Calculated properties

Sc2Se3 [R-3m] by r2SCAN meta-GGA → energy of formation -1.90 eV per atom
beta-osmium tetraphosphide [No. 2] by r2SCAN meta-GGA → density 6.66 g/cm³, energy above competing phases -35 meV/atom, cohesive energy 4.80 eV/atom [expt.: density = 6.73 g/cm³ (h (triclinic), 298 K, X-ray density)]
AlGeSe [No. 166] by vdW-DF-cx → calculated least direct gap 0.71 eV
K₂ThO₃ [No. 15] by r2SCAN meta-GGA → density 5.33 g/cm³, energy above competing phases -85 meV/atom, cohesive energy 5.51 eV/atom [expt.: density = 5.4 g/cm³ (monoclinic, Li2TiO3 type, experimental density)]
NaSmSe₂ [No. 166] by r²SCAN+rVV10 (remark: 4f moments left out) → net moment 0.00 μB per atom
SrMg₂Pt₃ [No. 191] by GGA-PBEsol → lowest optical vibration at Γ -40 cm⁻¹, highest vibration at Γ, without the longitudinal shift 356 cm⁻¹
potassium magnesium hydride (KMgH₃) [No. 221] by r2SCAN meta-GGA → energy of formation -0.36 eV per atom
Li₃Rh [No. 225] by r2SCAN meta-GGA → net moment 0.00 μB per atom